Calculated properties

According to r²SCAN with HSE06 band edges, the Se_i defect in Al2GeSe (I-42d) (under the most favorable growth conditions for the defect) (remark: further charges may be stable) has a formation energy (charge 0, Fermi level at VBM) of 2.87 eV, a formation energy (charge -1, Fermi level at VBM) of 4.76 eV and a formation energy (charge -2, Fermi level at VBM) of 6.22 eV.
According to r²SCAN+rVV10 with HSE06 band edges, the As_S defect in CsCuS4 (P212121) (4a (0.15, 0.36, 0.85), allowed μ_i giving the lowest defect ΔH_f) has a formation energy (charge +1, Fermi level at VBM) of 0.43 eV, a formation energy (charge 0, Fermi level at VBM) of 1.13 eV and a formation energy (charge -1, Fermi level at VBM) of 2.61 eV.
According to r²SCAN+rVV10 with HSE06 band edges, the Zn_Mg defect in MgZn2Te3 (Cc) (under the most favorable growth conditions for the defect) has a formation energy (charge 0, Fermi level at VBM) of -0.04 eV.
According to r²SCAN with HSE06 band edges, the Co_Cd defect in zinc-blende cadmium sulphide (F-43m) (under the most favorable growth conditions for the defect) has a formation energy (charge +1, Fermi level at VBM) of -0.05 eV, a formation energy (charge 0, Fermi level at VBM) of 0.20 eV and a formation energy (charge -1, Fermi level at VBM) of 2.79 eV.
At the r²SCAN with HSE06 band edges level, Sb vacancy in Mg2GaSbN4 (Pmn21) (in equilibrium with the phases into which the crystal would decompose) shows a formation energy (charge +3, Fermi level at VBM) of 1.44 eV, a formation energy (charge +2, Fermi level at VBM) of 2.67 eV, a formation energy (charge +1, Fermi level at VBM) of 4.15 eV, a formation energy (charge -1, Fermi level at VBM) of 8.61 eV, a formation energy (charge -2, Fermi level at VBM) of 11.86 eV and a formation energy (charge -3, Fermi level at VBM) of 14.68 eV.
According to r²SCAN+rVV10 with HSE06 band edges, the F_S defect in Sc2TeS2 (Immm) (under the most favorable growth conditions for the defect) (remark: further charges may be stable) has a formation energy (charge +1, Fermi level at VBM) of 0.14 eV and a formation energy (charge 0, Fermi level at VBM) of 1.64 eV.
At the r²SCAN with HSE06 band edges level, the S_i defect in Dy2OS2 (P21/c) (under the most favorable growth conditions for the defect) (remark: further charges may be stable) shows a formation energy (charge +2, Fermi level at VBM) of 0.50 eV, a formation energy (charge +1, Fermi level at VBM) of 1.06 eV, a formation energy (charge 0, Fermi level at VBM) of 1.46 eV, a formation energy (charge -1, Fermi level at VBM) of 4.15 eV and a formation energy (charge -2, Fermi level at VBM) of 6.56 eV.
According to r²SCAN with HSE06 band edges, interstitial N in Cu3N (Pm-3m) (in equilibrium with the phases into which the crystal would decompose) (remark: further charges may be stable) has a formation energy (charge +1, Fermi level at VBM) of 3.45 eV.